{"compound": "rhombohedral Ti7N3", "space_group": "R3m", "method": "r2SCAN", "density [g/cm3]": 4.86, "cohesive energy per atom [eV/atom]": 5.97, "D(E_F) [per eV per atom]": 0.80}
{"compound": "orthorhombic NdHoSc2O6", "space_group": "Amm2", "method": "the learned potential PET-OMat, at its own relaxed structure and not DFT's", "MLIP-relaxed volume [A^3/atom]": 12.51, "formation energy from a machine learning potential at its own optimized geometries [eV/atom]": -3.455, "MLIP energy above competing phases (MLIP-relaxed structures) [meV atom⁻¹]": 77}
{"compound": "Al17Mo4S32", "space_group": "R3m", "system": "compare: mixture", "method": "LDA", "V_LDA [A^3/atom]": 17.52, "LDA-calculated formation enthalpy ΔH_f at 0 K [eV/atom]": -1.112, "maximum atomic moment m_max within the LDA [Bohr magnetons]": 0.12}
{"compound": "tetragonal ThUSb2As2", "space_group": "I4/mmm", "method": "r2SCAN+rVV10", "average volume per atom [A^3/atom]": 25.6}